Simulation summary

[DFT (PBEsol)] Ti2Pt3Ni3 (Pmmm), -1% [010] uniaxial strain: E(ε) − E(0) = 1.113 meV/atom, uniaxial stress (tension positive) = -2.461 GPa
[OFR2] InGaAs2 (P3m1), +0.8% biaxial strain in the (10-10) plane: average volume per atom = 26 Å³/atom
[r²SCAN+D3(BJ)] HfTiSn2Se8 (P-1): formation energy from the elements = -0.9 eV/atom
[WC] Ag2CdSnSSe3 (Amm2) (remark: doubtful: it includes the strain energy of another functional's geometry): relative energy vs. Cm ordering = 51.53 meV/atom
[PBEsol+U] K6Fe2O5 (Cm), +1.6% uniaxial strain along [001], other dimensions held: magnetization M = 0.0 Bohr magnetons per atom
[DFT (r2SCAN)] YIr2In (P63/mmc), +4.5% uniaxial strain along [1-100]: average volume per atom = 20 Å³/atom
[HSE06+D3(BJ)] Sn2TeS6 (P-31m): theoretical smallest direct gap = 1.986 eV
[DFT (r2SCAN)] AlBiO3 (C2/m): formation energy from the elements = -2.3 eV/atom
[r²SCAN0] C20H20S2 (P-1), at 0.5 GPa: theoretical bandgap energy = 4.2 eV
[mBEEF] CsKLiSb (P2_1/m): conduction-band effective mass = 0.55 mₑ
[hybrid DFT (HSE06)] NbAl6 (C2/m): near-Fermi-level density of states (DOS, window half-width ≈ 0.2 eV) = 0.321 states/eV per atom, arithmetic mean of the Voigt and Reuss shear moduli = 54.75 GPa, modulus of elasticity (Hill average) = 138.8 GPa, Poisson's ratio (Hill) = 0.268, aggregate compressional wave velocity VP = 6.875 km/s, S-wave velocity of the polycrystalline material = 3.872 km/s
[DFT (r2SCAN)] BaMgAg2Ta2O8 (P-3): average volume per atom = 15 Å³/atom
[DFT (r2SCAN)] WTi2Si2C5 (R3m), at 7.5 GPa: a-axis length = 3.142 Å, lattice parameter c = 40.57 Å, theoretical density = 5.685 g/cm^3, average nearest-neighbor distance = 1.922 Å, shortest Si–X distance (X in the first shell) = 1.859 Å, longest center-to-vertex distance in the Si coordination polyhedron = 1.907 Å
[PET-OMat-S (machine-learned potential)] Nb2Mn3Pt (P6_3/mmc): bulk modulus K = 213 GPa
[DFT (PBEsol)] Hf2ZrN2 (R3m), at p = 2.5 GPa: average volume per atom = 14 Å³/atom
[r²SCAN+D3(BJ)] ordered WS1.5Se0.5 (Cm), biaxially strained by +2.4% in the (100) plane, cell otherwise fixed: average nearest-neighbor distance = 2.441 Å, shortest W–X distance (X in the first shell) = 2.415 Å, longest center-to-vertex distance in the W coordination polyhedron = 2.547 Å